Calculations on MgCp2 adsorbed on fluorinated rutile TiO2(110), with 5.2 terminal F and 5.2 bridging F per nm² (intact molecule, surface coverage 0.87 nm^-2) with r2SCAN+rVV10 (remark: partly dissociated, with a bond stretched by over 18%; the gap nearly closes, so it's sensitive to the cell and method; the surface is metastable, as it has a lower form) yield a surface deformation energy of 1.17 eV, an adsorbate contribution to the deformation energy of 2.11 eV, an interaction energy (E$_{int}$) of the distorted fragments, adsorbate and surface of -5.03 eV and a nonlocal dispersion contribution to the adsorption energy of -0.46 eV.
With r2SCAN meta-GGA, we obtain for an O atom (bonded to 3 In and 1 Ga; 3.99 Å from the defect) at an O vacancy holding two H (charge 0; as two H on metals; the missing O was bonded to 3 Ga; nearest metals Ga at 1.9 Å, Ga at 2.3 Å, Ga at 2.4 Å, Ga at 2.9 Å and Ga at 3.0 Å) in amorphous In-Ga mixed oxide with a molar In-to-Ga ratio of 1:2 (remark: such values missed their lab check; a learned potential made the glass) a ¹⁷O QCC (C_Q) of 4.48 MHz and an electric field gradient asymmetry parameter of 0.28.
With r2SCAN meta-GGA, we obtain for a symmetric Σ9 (221)[1$\bar{1}$0] tilt boundary with Co-for-Ru substitution in RuAl (CsCl prototype) (with 1.25 solute atoms per square nanometre) (remark: not checked against measurements; the functionals disagree on the sign) a segregation energy from the same sort of site in bulk RuAl (negative if bound) at the most stable site of -0.18 eV.
Calculations on an O atom (bonded to 1 In and 3 Zn; 3.06 Å from the defect) at an O vacancy holding two H (charge 0; as two H on metals; the missing O was bonded to 1 In and 3 Zn; nearest metals Zn at 1.9 Å, Zn at 2.0 Å, In at 2.1 Å, Zn at 2.7 Å and Zn at 2.9 Å) in amorphous In-Zn mixed oxide with a molar In-to-Zn ratio of 1:2 with LAK on r2SCAN geometries (remark: such values missed their lab check; a learned potential made the glass) yield a ¹⁷O QCC (C_Q) of 1.42 MHz.
With r2SCAN+rVV10, we obtain for rock salt GaN with Mg on 25% of the cation sites and W on 8.33% of the cation sites (stress-free, one quasi-random Ga32Mg12W4N48 cell) an effective coordination number of Ga of 5.7, an average bond length l$_{av}$ of Ga of 2.104 Å, an effective coordination number of Mg of 5.9, an average bond length l$_{av}$ of Mg of 2.185 Å, an effective coordination number of W of 4.9 and an average bond length l$_{av}$ of W of 1.985 Å.
Calculations on a bilayer of boron phosphide on WSSe (Se-W-S from the bottom) sliding from AbA Ba to AbA Cb stacking (stacking listed bottom to top, anions in uppercase, layers strained to a common in-plane lattice constant) with DFT-LDA (remark: not checked against measurements) yield a peak interlayer shear stress (out of AbA Cb stacking) of 642 MPa.
With HSE06 on r2SCAN geometries, we obtain for an O atom (bonded to 1 Ga and 2 Zn at 1.82 to 1.95 Å) (the higher in coupling of 2 such) in amorphous Ga-Zn mixed oxide with a molar Ga-to-Zn ratio of 1:1 (defect-free quenched configuration #6) (remark: such values missed their lab check; a learned potential made the glass) a ¹⁷O QCC (C_Q) of 6.09 MHz.
With HSE06-D3(BJ), we obtain for the band of the O-H stretch of OH bonded to Hf and O (one mode per cell) at the reacting site after the step O-HfCl3* + H2O2 → O-HfCl2(OOH)* + HCl (earlier: HfCl4 binds at O-H and loses Cl as HCl) on low-cristobalite SiO$_{2}$(101) (single-silanol coverage: 4.9 nm⁻²) (A$_{cell}$ = 1.6 nm²) (remark: the product may have lower forms) a mean length of the bonds involved in the stretch of 0.969 Å.